Relaxed structures from a DFT study of Au on Al's site at the 1/2⟨110⟩ 60° dislocation in Al (Fm-3m)

They can include metastable forms and reference structures, such as a clean host or a free molecule. Learned potentials proposed many of the starting structures, and made any amorphous part.

The defect in the dipole's cell (Al629Au), relaxed in PBEsol with the first 426 atoms held:
630
Lattice="43.3893 0 -0.7098 1.2841 27.7781 0.7352 0 0 8.5178" pbc="T T T"
Al 25.912 0.876 -0.267
Al 20.826 1.059 -0.305
Al 42.283 10.453 -0.291
Al 27.617 3.15 -0.191
Al 22.583 3.271 -0.233
Al 24.313 5.518 -0.17
Al 40.767 8.048 -0.192
Al 32.639 3.179 -0.118
Al 37.671 3.33 -0.068
Al 29.294 5.449 -0.14
Al 34.268 5.519 -0.109
Al 39.254 5.678 -0.104
Al 26.018 7.792 -0.125
Al 30.944 7.769 -0.119
Al 21.109 7.94 -0.125
Al 35.867 7.873 -0.133
Al 22.811 10.21 -0.08
Al 41.154 1.187 -0.003
Al 42.734 3.523 -0.03
Al 24.48 12.485 -0.044
Al 2.209 8.272 0.344
Al 3.698 10.674 0.251
Al 23.665 24.211 0.286
Al 0.896 5.864 0.652
Al 2.873 1.386 0.794
Al 4.491 3.717 0.83
Al 44.328 24.488 0.819
Al 8.019 1.49 0.991
Al 23.372 0.953 1.127
Al 18.273 1.177 1.109
Al 13.153 1.408 1.09
Al 9.747 3.768 1.118
Al 6.125 5.994 1.135
Al 25.104 3.194 1.203
Al 20.053 3.373 1.179
Al 14.944 3.61 1.175
Al 21.814 5.596 1.242
Al 43.195 8.152 1.166
Al 30.129 3.143 1.265
Al 35.153 3.246 1.332
Al 26.805 5.466 1.262
Al 31.78 5.468 1.298
Al 36.758 5.592 1.316
Al 16.768 5.804 1.251
Al 41.759 5.77 1.322
Al 11.492 6.012 1.274
Al 28.48 7.762 1.299
Al 33.406 7.808 1.298
Al 23.559 7.853 1.292
Al 18.676 8.045 1.302
Al 38.322 7.954 1.264
Al 13.914 8.303 1.338
Al 25.244 10.131 1.331
Al 40.196 3.424 1.367
Al 9.278 8.399 1.398
Al 20.391 10.314 1.353
Al 15.6 10.571 1.396
Al 22.07 12.585 1.393
Al 17.28 12.84 1.433
Al 10.841 10.766 1.463
Al 12.485 13.056 1.479
Al 18.94 15.113 1.468
Al 14.131 15.335 1.505
Al 9.285 15.421 1.545
Al 20.624 17.385 1.509
Al 15.8 17.611 1.541
Al 2.543 26.828 1.519
Al 4.59 8.361 1.597
Al 6.091 10.733 1.584
Al 7.673 13.087 1.55
Al 4.438 15.35 1.617
Al 6.042 17.709 1.586
Al 10.927 17.733 1.557
Al 22.338 19.655 1.564
Al 2.744 19.945 1.594
Al 17.502 19.881 1.586
Al 12.593 20.028 1.586
Al 7.667 20.05 1.58
Al 19.306 22.127 1.638
Al 4.342 22.299 1.57
Al 14.298 22.302 1.631
Al 9.317 22.37 1.6
Al 5.97 24.639 1.578
Al 7.621 26.969 1.622
Al 2.851 12.971 1.67
Al 21.102 24.333 1.704
Al 16.026 24.549 1.694
Al 10.992 24.67 1.651
Al 12.698 26.944 1.728
Al 1.298 10.569 1.763
Al 22.895 26.523 1.777
Al 17.784 26.762 1.766
Al 1.9 3.621 2.147
Al 0.314 1.288 2.159
Al 3.465 5.945 2.217
Al 43.389 26.731 2.198
Al 5.437 1.463 2.298
Al 7.12 3.751 2.441
Al 43.83 12.869 2.449
Al 20.826 1.059 2.534
Al 15.714 1.298 2.523
Al 10.59 1.477 2.476
Al 42.283 10.453 2.548
Al 25.912 0.876 2.572
Al 27.617 3.15 2.649
Al 22.583 3.271 2.606
Al 17.508 3.488 2.596
Al 12.357 3.721 2.583
Al 40.767 8.048 2.648
Al 32.639 3.179 2.722
Al 29.294 5.449 2.7
Al 24.312 5.518 2.669
Al 34.268 5.519 2.73
Al 19.304 5.694 2.663
Al 39.254 5.678 2.736
Al 14.176 5.92 2.684
Al 8.78 6.023 2.666
Al 26.018 7.792 2.714
Al 30.943 7.769 2.72
Al 21.109 7.94 2.714
Al 35.867 7.873 2.706
Al 16.274 8.166 2.736
Al 41.154 1.187 2.837
Al 37.671 3.33 2.771
Al 42.734 3.523 2.809
Al 11.592 8.408 2.785
Al 22.811 10.21 2.76
Al 17.988 10.436 2.791
Al 13.221 10.698 2.846
Al 24.48 12.485 2.796
Al 19.672 12.708 2.832
Al 6.946 8.365 2.88
Al 8.466 10.761 2.934
Al 14.886 12.964 2.875
Al 10.078 13.096 2.929
Al 21.332 14.981 2.868
Al 16.541 15.235 2.907
Al 11.711 15.399 2.942
Al 18.22 17.507 2.947
Al 5.264 13.044 3.023
Al 6.861 15.402 2.995
Al 3.602 17.651 3.031
Al 8.484 17.739 2.988
Al 13.367 17.689 2.969
Al 19.935 19.776 2.998
Al 5.204 20.01 3.003
Al 15.051 19.967 3.008
Al 10.131 20.057 3.002
Al 1.852 22.226 2.984
Al 6.83 22.35 3.002
Al 11.806 22.353 3.037
Al 3.457 24.572 2.968
Al 8.481 24.676 3.034
Al 5.082 26.911 2.983
Al 3.698 10.674 3.091
Al 2.017 15.271 3.087
Al 21.842 22.017 3.05
Al 16.796 22.224 3.058
Al 23.665 24.211 3.125
Al 18.557 24.448 3.121
Al 13.506 24.626 3.097
Al 10.161 26.978 3.105
Al 2.209 8.272 3.184
Al 20.337 26.644 3.191
Al 15.237 26.868 3.173
Al 0.896 5.864 3.491
Al 2.873 1.386 3.633
Al 4.491 3.717 3.669
Al 44.328 24.488 3.658
Al 8.019 1.49 3.83
Al 18.273 1.177 3.948
Al 13.153 1.408 3.929
Al 23.372 0.953 3.966
Al 25.104 3.194 4.042
Al 20.053 3.373 4.018
Al 14.944 3.61 4.014
Al 9.747 3.768 3.958
Al 6.125 5.994 3.974
Al 43.195 8.152 4.005
Al 30.129 3.143 4.105
Al 26.805 5.466 4.102
Al 31.78 5.468 4.137
Al 21.814 5.596 4.082
Al 16.768 5.804 4.09
Al 11.492 6.012 4.114
Al 28.48 7.762 4.138
Al 33.406 7.808 4.137
Al 23.559 7.853 4.131
Al 18.676 8.045 4.142
Al 38.322 7.954 4.104
Al 35.153 3.246 4.171
Al 40.196 3.424 4.206
Al 36.758 5.592 4.155
Al 41.759 5.77 4.161
Al 13.914 8.303 4.177
Al 9.278 8.399 4.238
Al 25.244 10.131 4.17
Al 20.391 10.314 4.192
Al 15.6 10.571 4.235
Al 22.07 12.585 4.233
Al 10.841 10.766 4.302
Al 17.28 12.84 4.272
Al 12.485 13.056 4.318
Al 18.94 15.113 4.308
Al 14.131 15.335 4.344
Al 20.624 17.385 4.349
Al 4.59 8.361 4.436
Al 6.091 10.733 4.423
Al 7.673 13.087 4.389
Al 9.285 15.421 4.384
Al 15.8 17.611 4.38
Al 6.042 17.709 4.425
Al 10.927 17.733 4.397
Al 22.338 19.655 4.403
Al 2.744 19.945 4.433
Al 17.502 19.881 4.426
Al 12.593 20.028 4.425
Al 7.667 20.05 4.419
Al 4.342 22.299 4.409
Al 9.317 22.37 4.44
Al 5.97 24.639 4.417
Al 2.543 26.828 4.358
Al 2.851 12.971 4.509
Al 4.438 15.35 4.456
Al 19.306 22.127 4.477
Al 14.298 22.302 4.47
Al 21.102 24.333 4.543
Al 16.026 24.549 4.533
Al 10.992 24.67 4.49
Al 7.621 26.969 4.461
Al 1.298 10.569 4.602
Al 22.895 26.523 4.617
Al 17.784 26.762 4.605
Al 12.698 26.944 4.567
Al 0.314 1.288 4.998
Al 1.9 3.621 4.986
Al 43.389 26.731 5.037
Al 5.437 1.463 5.137
Al 3.465 5.945 5.056
Al 10.59 1.477 5.316
Al 7.12 3.751 5.281
Al 43.83 12.869 5.289
Al 25.912 0.876 5.411
Al 20.826 1.059 5.374
Al 15.714 1.298 5.362
Al 22.583 3.271 5.445
Al 17.508 3.488 5.436
Al 12.357 3.721 5.422
Al 42.283 10.453 5.387
Al 27.617 3.15 5.488
Al 29.294 5.449 5.539
Al 24.312 5.518 5.508
Al 19.304 5.694 5.502
Al 14.176 5.92 5.523
Al 8.78 6.023 5.506
Al 35.867 7.873 5.545
Al 40.767 8.048 5.487
Al 32.639 3.179 5.561
Al 37.671 3.33 5.61
Al 42.734 3.523 5.648
Al 34.268 5.519 5.57
Al 39.254 5.678 5.575
Al 26.018 7.792 5.553
Al 30.944 7.769 5.56
Al 21.109 7.94 5.553
Al 16.274 8.166 5.576
Al 11.592 8.408 5.624
Al 22.811 10.21 5.599
Al 17.988 10.436 5.63
Al 24.48 12.485 5.635
Al 41.154 1.187 5.676
Al 6.946 8.365 5.72
Al 13.221 10.698 5.685
Al 19.672 12.708 5.671
Al 14.886 12.964 5.714
Al 21.332 14.981 5.707
Al 16.541 15.235 5.746
Al 8.466 10.761 5.773
Al 10.078 13.096 5.768
Al 6.861 15.402 5.835
Al 11.711 15.399 5.781
Al 18.22 17.507 5.787
Al 8.484 17.739 5.827
Al 13.367 17.689 5.809
Al 19.935 19.776 5.837
Al 5.204 20.01 5.842
Al 15.051 19.967 5.847
Al 10.131 20.057 5.841
Al 1.852 22.226 5.823
Al 6.83 22.35 5.841
Al 3.457 24.572 5.807
Al 5.082 26.911 5.823
Al 3.698 10.674 5.93
Al 5.264 13.044 5.863
Al 2.017 15.271 5.926
Al 3.602 17.651 5.871
Al 21.842 22.017 5.889
Al 16.796 22.224 5.897
Al 11.806 22.353 5.877
Al 13.506 24.626 5.936
Al 8.481 24.676 5.873
Al 10.161 26.978 5.945
Al 2.209 8.272 6.023
Al 23.665 24.211 5.965
Al 18.557 24.448 5.96
Al 20.337 26.644 6.031
Al 15.237 26.868 6.012
Al 0.896 5.864 6.33
Al 2.873 1.386 6.472
Al 4.491 3.717 6.508
Al 44.328 24.488 6.497
Al 8.019 1.49 6.669
Al 23.372 0.953 6.806
Al 18.273 1.177 6.787
Al 13.153 1.408 6.769
Al 9.747 3.768 6.797
Al 6.125 5.994 6.814
Al 43.195 8.152 6.845
Al 30.129 3.143 6.944
Al 25.104 3.194 6.882
Al 20.053 3.373 6.858
Al 14.944 3.61 6.853
Al 26.805 5.466 6.941
Al 21.814 5.596 6.921
Al 16.768 5.804 6.929
Al 38.322 7.954 6.943
Al 35.153 3.246 7.01
Al 40.196 3.424 7.046
Al 31.78 5.468 6.976
Al 36.758 5.592 6.995
Al 41.759 5.77 7
Al 11.493 6.012 6.953
Al 28.48 7.762 6.977
Al 33.406 7.808 6.976
Al 23.559 7.853 6.971
Al 18.676 8.045 6.981
Al 13.914 8.303 7.016
Al 25.244 10.131 7.01
Al 20.391 10.314 7.032
Al 9.278 8.399 7.077
Al 15.6 10.571 7.074
Al 10.841 10.766 7.142
Al 22.07 12.585 7.072
Al 17.28 12.84 7.112
Al 18.94 15.113 7.147
Al 7.673 13.087 7.228
Al 12.485 13.056 7.157
Al 14.131 15.335 7.183
Al 9.285 15.421 7.223
Al 20.624 17.385 7.188
Al 15.8 17.611 7.219
Al 10.927 17.733 7.236
Al 22.338 19.655 7.243
Al 4.342 22.299 7.248
Al 2.543 26.828 7.197
Al 4.59 8.361 7.275
Al 6.091 10.733 7.262
Al 2.851 12.971 7.348
Al 4.438 15.35 7.295
Al 6.042 17.709 7.265
Al 2.744 19.945 7.273
Al 17.502 19.881 7.265
Al 12.593 20.028 7.264
Al 7.667 20.05 7.258
Al 19.306 22.127 7.316
Al 14.298 22.302 7.31
Al 9.317 22.37 7.279
Al 5.97 24.639 7.256
Al 10.992 24.67 7.33
Al 7.621 26.969 7.301
Al 1.298 10.569 7.442
Al 21.102 24.333 7.382
Al 16.026 24.549 7.372
Al 17.784 26.762 7.445
Al 12.698 26.944 7.406
Al 22.895 26.523 7.456
Al 0.314 1.288 7.838
Al 1.9 3.621 7.826
Al 3.465 5.945 7.895
Al 43.389 26.731 7.876
Al 5.437 1.463 7.977
Al 7.12 3.751 8.12
Al 43.83 12.869 8.128
Al 15.714 1.298 8.202
Al 10.59 1.477 8.155
Al 17.508 3.488 8.275
Al 12.357 3.721 8.262
Al 19.304 5.694 8.341
Al 8.78 6.023 8.345
Al 14.176 5.92 8.362
Al 16.274 8.166 8.415
Al 11.592 8.408 8.464
Al 17.988 10.436 8.47
Al 13.221 10.698 8.524
Al 19.672 12.708 8.511
Al 21.332 14.981 8.546
Al 6.946 8.365 8.559
Al 8.466 10.761 8.613
Al 14.886 12.964 8.553
Al 10.078 13.096 8.607
Al 16.541 15.235 8.586
Al 11.711 15.399 8.621
Al 18.22 17.507 8.626
Al 13.367 17.689 8.648
Al 3.457 24.572 8.647
Al 5.264 13.044 8.702
Al 6.861 15.402 8.674
Al 3.602 17.651 8.71
Al 8.484 17.739 8.667
Al 19.935 19.776 8.677
Al 5.204 20.01 8.681
Al 15.051 19.967 8.687
Al 10.131 20.057 8.68
Al 21.842 22.017 8.728
Al 1.852 22.226 8.663
Al 16.796 22.224 8.737
Al 6.83 22.35 8.681
Al 11.806 22.353 8.716
Al 8.481 24.676 8.713
Al 5.082 26.911 8.662
Al 2.017 15.271 8.766
Al 18.557 24.448 8.8
Al 13.506 24.626 8.776
Al 10.161 26.978 8.784
Al 20.337 26.644 8.87
Al 15.237 26.868 8.852
Al 39.01 12.647 -0.268
Al 37.444 10.245 -0.19
Al 34.174 12.47 -0.164
Al 30.993 0.845 -0.15
Al 27.684 10.087 -0.097
Al 32.57 10.107 -0.129
Al 29.327 12.399 -0.088
Al 30.936 14.724 -0.099
Al 36.061 0.986 -0.048
Al 26.127 14.766 -0.022
Al 29.344 19.424 0.048
Al 27.109 21.81 0.18
Al 32.468 21.805 0.261
Al 28.855 24.053 0.342
Al 25.455 26.414 0.369
Al 30.585 26.334 0.462
Al 34.12 24.037 0.705
Al 35.724 26.42 0.694
Al 39.27 24.294 0.801
Al 40.844 26.63 0.76
Al 41.233 19.771 0.942
Al 37.717 21.951 0.853
Al 42.75 22.141 0.86
Al 42.992 15.172 1.01
Al 39.721 17.365 1.037
Al 41.421 12.757 1.093
Al 38.174 14.948 1.132
Al 36.375 19.561 1.079
Al 28.449 0.844 1.194
Al 39.869 10.344 1.185
Al 36.595 12.543 1.205
Al 34.919 17.122 1.2
Al 33.527 0.905 1.328
Al 30.128 10.081 1.31
Al 35.009 10.165 1.264
Al 31.753 12.414 1.3
Al 33.35 14.778 1.265
Al 38.61 1.088 1.396
Al 26.902 12.422 1.356
Al 28.533 14.726 1.366
Al 23.725 14.856 1.425
Al 25.391 17.122 1.449
Al 30.154 17.063 1.353
Al 31.656 19.453 1.412
Al 27.021 19.411 1.505
Al 1.168 17.57 1.647
Al 29.821 21.793 1.62
Al 24.431 21.901 1.615
Al 26.247 24.102 1.712
Al 31.469 24.074 1.841
Al 28.015 26.345 1.82
Al 33.179 26.338 2.029
Al 36.726 24.207 2.196
Al 41.807 24.395 2.23
Al 38.297 26.532 2.159
Al 43.677 19.863 2.327
Al 35.225 21.878 2.25
Al 40.251 22.049 2.283
Al 42.133 17.474 2.401
Al 38.801 19.67 2.414
Al 40.582 15.061 2.487
Al 37.309 17.261 2.515
Al 37.443 10.247 2.649
Al 39.01 12.646 2.572
Al 35.767 14.837 2.622
Al 30.993 0.843 2.687
Al 27.685 10.087 2.742
Al 32.569 10.108 2.713
Al 34.175 12.464 2.676
Al 30.941 14.734 2.74
Al 32.519 17.087 2.711
Al 34.014 19.468 2.658
Al 36.064 0.989 2.79
Al 29.327 12.399 2.752
Al 26.126 14.764 2.819
Al 27.77 17.054 2.829
Al 23.013 17.25 2.903
Al 29.328 19.423 2.896
Al 24.699 19.517 2.959
Al 27.105 21.807 3.019
Al 32.481 21.821 3.079
Al 28.85 24.052 3.18
Al 25.456 26.414 3.209
Al 30.585 26.335 3.3
Al 35.733 26.426 3.535
Al 34.123 24.077 3.553
Al 39.274 24.298 3.642
Al 40.847 26.633 3.599
Al 37.745 21.957 3.704
Al 42.748 22.139 3.7
Al 42.992 15.171 3.85
Al 41.232 19.769 3.781
Al 41.422 12.758 3.932
Al 39.719 17.364 3.873
Al 36.387 19.562 3.919
Al 28.45 0.844 4.034
Al 39.869 10.346 4.024
Al 36.596 12.542 4.045
Al 38.178 14.951 3.967
Al 34.914 17.161 4.029
Al 35.009 10.167 4.105
Al 31.753 12.419 4.138
Al 33.353 14.776 4.104
Al 33.527 0.904 4.167
Al 38.61 1.087 4.236
Al 30.127 10.08 4.151
Al 26.901 12.421 4.196
Al 28.536 14.727 4.205
Al 30.146 17.066 4.194
Al 23.726 14.857 4.264
Al 25.392 17.123 4.29
Al 27.019 19.412 4.35
Al 31.672 19.47 4.252
Al 1.168 17.57 4.487
Al 29.825 21.798 4.454
Al 24.43 21.9 4.455
Al 26.247 24.101 4.553
Al 31.468 24.081 4.676
Al 28.017 26.344 4.66
Al 33.177 26.343 4.875
Al 36.722 24.203 5.038
Al 38.297 26.532 4.999
Al 35.202 21.867 5.067
Al 40.254 22.049 5.127
Al 41.807 24.395 5.07
Al 42.132 17.474 5.24
Al 38.81 19.667 5.25
Al 43.677 19.863 5.167
Al 40.582 15.062 5.329
Al 39.011 12.647 5.41
Al 37.312 17.251 5.355
Al 30.992 0.844 5.529
Al 37.443 10.247 5.489
Al 34.174 12.464 5.515
Al 35.768 14.837 5.451
Al 32.523 17.085 5.532
Al 34.018 19.467 5.525
Al 36.064 0.987 5.631
Al 27.684 10.087 5.581
Al 32.569 10.108 5.55
Al 29.328 12.4 5.591
Al 30.941 14.736 5.58
Al 26.127 14.765 5.657
Al 27.773 17.056 5.672
Al 23.012 17.25 5.743
Al 29.332 19.427 5.734
Al 24.697 19.517 5.8
Al 27.11 21.81 5.86
Al 32.451 21.844 5.913
Al 28.849 24.054 6.021
Al 25.454 26.415 6.049
Al 30.585 26.331 6.143
Al 34.129 24.069 6.392
Al 35.732 26.428 6.374
Al 40.844 26.63 6.44
Al 37.723 21.946 6.541
Al 42.75 22.14 6.54
Al 39.27 24.295 6.483
Al 41.233 19.77 6.623
Al 42.992 15.172 6.69
Al 39.719 17.367 6.716
Al 41.421 12.757 6.772
Al 38.175 14.947 6.81
Al 36.418 19.529 6.754
Al 28.448 0.844 6.873
Al 35.008 10.165 6.944
Al 39.869 10.345 6.863
Al 36.594 12.542 6.885
Al 33.352 14.78 6.943
Al 34.926 17.127 6.86
Al 33.526 0.906 7.008
Al 30.129 10.081 6.989
Al 26.903 12.423 7.034
Al 31.755 12.416 6.975
Al 28.535 14.729 7.043
Al 30.161 17.074 7.033
Al 38.607 1.085 7.075
Al 23.725 14.856 7.103
Al 25.391 17.122 7.131
Al 31.681 19.485 7.085
Al 27.021 19.413 7.189
Al 1.168 17.57 7.326
Al 29.829 21.798 7.299
Al 24.432 21.901 7.294
Al 26.248 24.102 7.392
Al 31.478 24.074 7.522
Al 28.015 26.345 7.5
Al 33.18 26.337 7.715
Al 38.289 26.524 7.84
Al 35.164 21.803 7.9
Al 36.702 24.188 7.873
Al 41.807 24.394 7.909
Al 43.679 19.863 8.006
Al 40.242 22.044 7.964
Al 42.131 17.474 8.079
Al 38.792 19.665 8.099
Al 40.582 15.062 8.169
Al 37.326 17.238 8.203
Al 35.762 14.847 8.296
Au 34.026 19.365 8.339
Al 32.517 17.069 8.38
Al 27.78 17.056 8.508
Al 23.011 17.249 8.582
Al 24.697 19.517 8.639
